Calculated properties

When a Ti_Si center in amorphous Hf16.67O66.67Si16.67 is calculated with HSE06 (remark: this method missed its lab check; a learned potential made the glass), the standard deviation of the site distribution of vertical levels for the -1 to 0 transition, referenced to the valence band top is 0.38 eV and the standard deviation of the site distribution of vertical levels for the -2 to -1 transition, referenced to the valence band top is 0.90 eV.
When a Cl_O center in amorphous O66.67Si16.67Zr16.67 is calculated with HSE06 (remark: this method missed its lab check; a learned potential made the glass; only 2 of 6 sites gave a value), the standard deviation of the site distribution of vertical levels for the -1 to 0 transition, referenced to the valence band top is 2.51 eV.
When a Sr_La center in amorphous La18.18O63.64Si18.18 is calculated with HSE06 (remark: this method missed its lab check; a learned potential made the glass), the standard deviation of the site distribution of vertical levels for the 0 to -1 transition, referenced to the valence band top is 0.32 eV.
We ran HSE06 on a Ru_Al center in amorphous Al25Hf12.5O62.5 (remark: this method missed its lab check; a learned potential made the glass; only 3 of 6 sites gave a value; often inside a band) and found that its standard deviation of the site distribution of vertical levels for the +2 to +3 transition, referenced to the valence band top is 0.01 eV.